- protolytic elimination of HCl from SiCl<sub>2</sub>I<sub>2</sub> + HI to form SiClI<sub>3</sub> in the gas phase: ωB97X-D3(BJ) ΔS<sub>rxn</sub> at 298 K and 1 bar -6.6 J/(mol K), reaction zero-point energy change ΔE<sub>ZPE</sub> 1.5 kJ/mol
- the gas-phase protolysis Ga(CH3)2(NH2) + NH3 → Ga(CH3)(NH2)2 + CH4: ωB97X-D3(BJ) ΔS<sub>rxn</sub> at 298 K and 1 bar -1.3 J/(mol K), reaction zero-point energy change ΔE<sub>ZPE</sub> -1.5 kJ/mol
- protolytic elimination of HCl from SiHCl<sub>2</sub>F + HF to form SiHClF<sub>2</sub> in the gas phase: ωB97X-D3(BJ) ΔS<sub>rxn</sub> at 298 K and 1 bar 1.2 J/(mol K), reaction zero-point energy change ΔE<sub>ZPE</sub> -3.3 kJ/mol
- YCl<sub>3</sub> + SiCl<sub>3</sub> → YCl<sub>2</sub> + SiCl<sub>4</sub> (abstraction, gas phase): ωB97X-D3(BJ) ΔS<sub>rxn</sub> at 298 K and 1 bar -19.4 J/(mol K), reaction zero-point energy change ΔE<sub>ZPE</sub> 3.1 kJ/mol
- vapor-phase ligand metathesis of ZrH<sub>3</sub>F with SiH<sub>4</sub> giving ZrH<sub>4</sub> and SiH<sub>3</sub>F: ωB97X-D3(BJ) ΔS<sub>rxn</sub> at 298 K and 1 bar -0.2 J/(mol K), reaction zero-point energy change ΔE<sub>ZPE</sub> -2.6 kJ/mol
- gas-phase ligand exchange Ti(N(CH3)2)3Cp + AlCl3 → Ti(N(CH3)2)2CpCl + Al(N(CH3)2)Cl2: ωB97X-D3(BJ) ΔS<sub>rxn</sub> at 298 K and 1 bar 3.0 J/(mol K), reaction zero-point energy change ΔE<sub>ZPE</sub> 4.1 kJ/mol
- gas-phase ligand metathesis Hf(N(CH<sub>3</sub>)<sub>2</sub>)4 + SiH<sub>2</sub>Cl<sub>2</sub> ⟶ Hf(N(CH<sub>3</sub>)<sub>2</sub>)3Cl + SiH<sub>2</sub>ClN(CH<sub>3</sub>)<sub>2</sub>: ωB97X-D3(BJ) ΔS<sub>rxn</sub> at 298 K and 1 bar -1.8 J/(mol K), reaction zero-point energy change ΔE<sub>ZPE</sub> 6.5 kJ/mol
- the gas-phase oxidative addition NbHCp2 + Si2H6 → NbH(SiH3)2Cp2: ωB97X-D3(BJ) ΔS<sub>rxn</sub> at 298 K and 1 bar -212.4 J/(mol K), reaction zero-point energy change ΔE<sub>ZPE</sub> 17.0 kJ/mol
- addition reaction VOCl<sub>3</sub> + BCl<sub>3</sub> → V(BCl<sub>2</sub>O)Cl<sub>4</sub> in the gas phase: ωB97X-D3(BJ) ΔS<sub>rxn</sub> at 298 K and 1 bar -157.4 J/(mol K), reaction zero-point energy change ΔE<sub>ZPE</sub> 3.8 kJ/mol
- vapor-phase ligand metathesis of Hf(CH<sub>3</sub>)Cl<sub>3</sub> with Al(CH<sub>3</sub>)<sub>3</sub> giving Hf(CH<sub>3</sub>)<sub>2</sub>Cl<sub>2</sub> and Al(CH<sub>3</sub>)<sub>2</sub>Cl: ωB97X-D3(BJ) ΔS<sub>rxn</sub> at 298 K and 1 bar 16.6 J/(mol K), reaction zero-point energy change ΔE<sub>ZPE</sub> -1.8 kJ/mol
- gas-phase reaction of RhCl(CO)<sub>2</sub> with H<sub>2</sub>S giving the oxidative-addition product RhH(SH)Cl(CO)<sub>2</sub>: ωB97X-D3(BJ) ΔS<sub>rxn</sub> at 298 K and 1 bar -153.4 J/(mol K), reaction zero-point energy change ΔE<sub>ZPE</sub> 7.9 kJ/mol
- the gas-phase ligand exchange WH(O)2Cl + AlH3 → WH2(O)2 + AlH2Cl: ωB97X-D3(BJ) ΔS<sub>rxn</sub> at 298 K and 1 bar 6.5 J/(mol K), reaction zero-point energy change ΔE<sub>ZPE</sub> 4.2 kJ/mol